Calculated properties

| crystal | case | theory | WBI(La–F) | lowest La–OH2 Wiberg bond index | largest Wiberg index between lanthanum and any aqua ligand |
|---|---|---|---|---|---|
| aqueous [LaF(H₂O)₈]²⁺ ion | capped square antiprismatic, singlet | ωB97M-V/SMD//B3LYP-D4 with no outer waters | 0.41 | 0.20 | 0.25 |